Computed values

Calculations on ordered Mg₀.₅Zn₀.₅S(010) (Pnma) (7.3 Å slab) with DFT-LDA (remark: doubtful: the cells may differ in a second way, such as a distortion that only some of them made, so their differences needn't come from the stated change) yield a conduction band minimum below the vacuum level of 3.8 eV. Calculations on neutral Sr(Cs) in Cs₂SrMgBi₂ (P4̄m2) (24-atom cell, chemical potentials of the pure elements) with PET-OMat-S (machine-learned potential) yield a formation energy E_f of 0.1 eV. With DFT (PBEsol), we obtain for neutral Sn(Co) in La₅CoSn (P4/mmm) (28-atom cell, chemical potentials of the pure elements) a formation energy E_f of -1.2 eV. With r2SCAN meta-GGA, we obtain for PtPd5Cu6 (Cmmm) an electronic DOS in a window of about ±0.4 eV centered on the Fermi energy of 1.044 states/eV per atom. Calculations on MnAgCuAl (F-43m) with DFT (PBEsol) yield a highest spin magnetic moment among all atomic sites of 3.533 μ_B, a magnetocrystalline anisotropy K per atom (K > 0 for an easy axis) of 0.000 meV atom⁻¹, a magneto-crystalline anisotropy energy (MAE) per volume (positive values favour an easy axis) of 0.000 MJ/m³ and an orbital magnetic moment μL of the most magnetic species of 0.003 μ_B. Calculations on the (001) surface of SnN2 (Pa-3) (7.6 Å film) with HSE12s yield a calculated energy gap of 1.0 eV. With HSE12s, we obtain for MgC2 (C2/m) a calculated energy gap of 3.7 eV. With r2SCAN meta-GGA, we obtain for Sc₂Mn₂CSi₂ (I4/mmm) (remark: doubtful) an electronic DOS in a window of about ±0.4 eV centered on the Fermi energy of 0.661 states/eV per atom. With HSE06 hybrid DFT, we obtain for MgCu2SiSSe3 (Cm) a calculated width of the largest electronic gap close to EF of 2.243 eV and a calculated energy gap between occupied and unoccupied states of 2.243 eV. Calculations on WCr₂(101̄0) (P6₃/mmc) (12.4 Å slab) with r2SCAN+rVV10 yield a calculated energy gap of 0.0 eV. Calculations on CsGeTaS₅(100) (P1̄) (13.2 Å slab) with r2SCAN meta-GGA yield a surface energy γ of 0.2 J m⁻². Calculations on Ge(Ga) in ordered SrGa₀.₅Al₃.₅ (P4̄m2) (1 of 4 replaced) with HSE06 hybrid DFT yield an electronic DOS in a window of about ±0.4 eV centered on the Fermi energy of 0.215 states/eV per atom. With PET-MAD-S 1.6 (machine-learned potential), we obtain for SrZrPI(112̄0) (R3m) (8.1 Å slab) a surface energy γ of 0.6 J m⁻². Calculations on ZrNbMn₄ (P3̄m1) with LAK yield a total magnetic moment per atom of 1.7 μ_B/atom. Calculations on Li₂PbGeSe₄(100) (I4̄2m) (3.4 Å slab) with HSE06 hybrid DFT yield a surface energy γ of 0.3 J m⁻². Calculations on Co2NiAl5 (I4mm) with SevenNet-0 (machine-learned potential) yield a volume per atom of 13 Å^3/atom. Calculations on Cd(Pd) (site 2 of 4) in Pd₉NiSn₂ (P4/mmm) (dopant: Cd, 2.78%) with DFT (PBEsol) (remark: doubtful) yield an atomic volume change ΔΩ/Ω0 of 0.814 %. Calculations on Sc₃Zn₇Ga₂ (C2/m) with DFT-LDA (remark: doubtful: it includes the strain energy of another functional's geometry) yield a formation energy of -0.3 eV per atom. With OFR2, we obtain for Ba2Pd3AgSb4 (P-4m2) an electronic DOS in a window of about ±0.4 eV centered on the Fermi energy of 0.457 states/eV per atom. With sX-LDA, we obtain for an isolated sheet of PtS₂ (P6₃mc) (1-layer-thick film) an optical absorption of the free-standing film at λ = 589 nm of 0.147 % and an optical absorption of the free-standing film at λ = 193 nm of 3.565 %. Calculations on Ru(Rh) in CrRh₂Sn (P4/mmm) (1 of 16 replaced) with DFT-LDA (remark: doubtful: it includes the strain energy of another functional's geometry) yield a substitutional energy of 0.6 eV. Calculations on Se(P) (next to 3 Al and 1 In) in ordered In₀.₂₅Al₀.₇₅P₀.₂₅As₀.₇₅ (P3m1) (1 of 6 replaced) with r2SCAN+rVV10 yield a substitutional energy of 0.8 eV. With HSE06 hybrid DFT, we obtain for Cu(Au) (next to 10 Au and 2 Sn) in ζ′-Au₅Sn (1 of 20 replaced) a substitutional energy of -0.1 eV. Calculations on ordered Ba₀.₅Sr₀.₂₅Ca₀.₂₅O (P4/mmm) with HSE06 hybrid DFT (remark: doubtful: two programs disagree under PBEsol) yield a formation energy of -2.6 eV per atom. With rVV10, we obtain for Cl(S) (site 4 of 4) in TaW₃S₈ (Imm2) (1 of 16 replaced) a substitutional energy of -0.2 eV. Calculations on Au₈Ag₃Al₂(010) (Cmmm) (7.5 Å slab) with r2SCAN+SOC (remark: doubtful: it includes the strain energy of another functional's geometry) yield a surface energy γ of 1.1 J m⁻². Calculations on Zr(Hf) in C14 HfMn₂ (P6₃/mmc) (1 of 12 replaced) with PBEsol+DMFT yield a highest long-lived on-site d-electron moment in the paramagnetic (PM) phase of 1.879 μ_B and a largest instantaneous d-shell magnetic moment of 2.749 μ_B. With PBEsol+DMFT, we obtain for Y(In) (6-fold site) in Ni₂In₃ (P3̄m1) (dopant: Y, 11.1%) a highest long-lived on-site d-electron moment in the paramagnetic (PM) phase of 0.040 μ_B and a largest instantaneous d-shell magnetic moment of 0.958 μ_B. With r2SCAN+SOC, we obtain for HfZrBi(100) (I4mm) (11.2 Å slab) a surface energy γ of 1.6 J m⁻². With r2SCAN meta-GGA, we obtain for Pb(Cu) in KCuTe (P6₃/mmc) (1 of 8 replaced) a lattice parameter a of 4.534 Å, a lattice parameter c of 10.25 Å, a doped-site bond distance d_avg, averaged over the 3 nearest neighbours of 2.992 Å and an atomic volume change ΔΩ/Ω0 of 6.115 %. Calculations on C(O) (next to 1 Al and 1 Si) in sillimanite (Al₂SiO₅) (1 of 20 replaced) with DFT-LDA yield a total magnetization of the cell of 2 μ_B and a highest spin magnetic moment among all atomic sites of 0.810 μ_B. Calculations on neutral Oᵢ in TlCoCl₃ (P6₃/mmc) (supercell size: 30 atoms) with HSE06 hybrid DFT yield a total magnetization of the cell of 18 μ_B and a highest spin magnetic moment among all atomic sites of 2.695 μ_B.